Calculated properties

Task: estimate the HSE result for a Ga vacancy near the interface of Al2O3 on GaN(0001) (0.8 Å into the GaN from interface 1, the Ga face, (0001), of GaN against Al2O3, at a site bonded to 3 N + 1 O) (remark: one site in one model; the defect moves or rebonds away from this site; includes a wider rearrangement of the stack; not converged with the cell's size; this method missed its lab check).
Answer: E_t − E_v (+4/+3), GaN 0.22 eV, (+4/+3) charge transition level below the CBM of GaN 2.99 eV, (+4/+3) charge transition level above the VBM of amorphous Al₂O₃ 0.64 eV, CTL (+4/+3) depth below the a-Al₂O₃ CBM 4.80 eV, E_t − E_v (+3/+2), GaN 1.57 eV and (+3/+2) charge transition level below the CBM of GaN 1.64 eV

Task: estimate the HSE result for an N vacancy near the interface of Si3N4 on the polar faces of GaN (5.3 Å into the amorphous Si3N4 from interface 2, the N face, (000-1), of GaN against Si3N4, at a site bonded to 3 Si) (remark: one site in one model; a metastable level; includes a wider rearrangement of the stack; not converged with the cell's size; this method missed its lab check).
Answer: E_t − E_v (+3/+2), GaN 2.03 eV, (+3/+2) charge transition level below the CBM of GaN 1.18 eV, (+3/+2) charge transition level above the VBM of amorphous Si₃N₄ 1.59 eV and CTL (+3/+2) depth below the a-Si₃N₄ CBM 2.85 eV

Q: What does HISS give for a near-interface H_i at the GaN(0001)/pseudomorphic Al₀.₂₅Ga₀.₇₅N interface (5.0 Å into the Al0.25Ga0.75N from interface 1, the Ga face, (0001), of GaN against Al0.25Ga0.75N, bonded to 1 N at charge +1, bonded to 1 Al + 2 Ga at charge -1) (remark: one site in one model; the same calculation in HSE06 missed its lab check)?
A: The E_t − E_v (+1/-1), GaN is 3.25 eV.

Q: What does HSE give for near-interface V_O, SiO₂ on the polar faces of GaN (0.7 Å deep in a-SiO₂ on Ga-face GaN (0001), interface 1) (remark: one site in one model; a metastable level; this method missed its lab check)?
A: The E_t − E_v (+2/+1), GaN is 2.02 eV and the E_t − E_v (+1/0), GaN is 1.50 eV.

Q: What does HISS give for a near-interface H_i at the GaN(0001)/pseudomorphic Al₀.₅Ga₀.₅N interface (5.3 Å inside GaN from interface 1, where its (0001) Ga face meets Al₀.₅Ga₀.₅N, bonds to 1 N in charge state +1 and to 3 Ga in charge state -1) (remark: one site in one model; a metastable level in HSE06; the same calculation in HSE06 missed its lab check)?
A: The E_t − E_v (0/-1), GaN is 2.42 eV.

Q: What does TASK give for a Ga dangling bond (backed by three N) with Ge in place of the Ga near the interface of Al2SiO5 on GaN(0001) (interface 1 (Al₂SiO₅ on Ga-polar GaN(0001)), 0.8 Å into the GaN) (remark: one site in one model; the same calculation in HSE06 missed its lab check)?
A: The E_t − E_v (+2/+1), GaN is 0.63 eV and the E_t − E_v (+1/0), GaN is 1.30 eV.